r2SCAN predicts that the (110) cubic LuAcAg2 surface in Fm-3m has an electron work function of 2.9 eV. r²SCAN+rVV10 with independent particles and HSE06's gap, where absorption reaches 1 per μm predicts that trigonal CaZn2As2 in P-3m1 (gap: HSE06, wavelength: 589, thickness: 500) (remark: 0.72 eV above the gap) has a photon energy at α = 1 × 10⁴ cm⁻¹ of 2.02 eV.